Simulation summary

We ran r²SCAN on orthorhombic zirconium nickel phosphide ZrNiP2 [Pnma] and found that its Zr 4d electron count per atom (filled states) is 3.1, its Zr 4d-band center vs. EF (occupied states) is -3.09 eV, its Ni 3d electron count per atom (filled states) is 8.8, its Ni 3d-band center vs. EF (occupied states) is -2.83 eV, its P 3p electron count per atom (filled states) is 3.7 and its P 3p-band center vs. EF (occupied states) is -4.08 eV.

We ran GW (G₀W₀@r2SCAN) on Ba2MgP2 [Cmc21] and found that its calculated band gap Eg is 1.8 eV.

When monoclinic thallium tungsten chloride Tl2WCl8 [C2/m] is calculated with HSE, the calculated smallest valence-to-conduction band separation at the same k-point is 0.42 eV, the calculated Eg (with SOC) is 0.33 eV and the calculated direct band gap with SOC is 0.35 eV.

We ran r²SCAN on SrAl2S4 [Fddd] and found that its electron density-of-states effective mass is 0.86 mₑ, its effective density of states in the conduction band at 300 K is 2e+19 cm^-3, its E_CB2 − E_CB1 is 0.06 eV, its hole effective mass is 1.2 mₑ, its mh* (DOS) is 2.4 mₑ and its valence-band effective DOS at 300 K is 9.2e+19 cm^-3.

When rhombohedral Zr2MnIr3 intermetallic [R-3m] is calculated with r²SCAN, the ħω_p is 2.79 eV, the rms electron group velocity at EF is 2.43 ×10⁵ m/s, the resistivity–mean free path product (ρλ) is 17.3 ×10⁻¹⁶ Ω m², the ħω_p,min is 2.62 eV, the Drude plasma energy (maximum over directions) is 3.09 eV and the ρ × λ (best axis) is 15.1 ×10⁻¹⁶ Ω m².

We ran r2SCAN+rVV10 on orthorhombic platinum bismuth telluride PtBi2Te [Pnma] and found that its hyperbolic window width is 0.00 eV and its interband ε2 averaged over 800–2500 nm is 51.

When rhombohedral LiSn2SeS3 [R-3m] is calculated with r²SCAN, the average Bader volume of Li is 3.8 Å³, the average Bader volume of Sn is 16.8 Å³, the average Bader volume of Se is 35.1 Å³ and the average Bader volume of S is 30.4 Å³.

When monoclinic lutetium zirconium oxide Lu2Zr2O7 [C2/m] is calculated with r2SCAN shifted to the HSE06 gap, the n (λ = 589 nm, E nearly ⊥ ab) is 1.88, the refractive index at 589 nm for light polarized along b is 1.90 and the real part of the refractive index at 589 nm with the electric field 6° off the a axis is 1.91.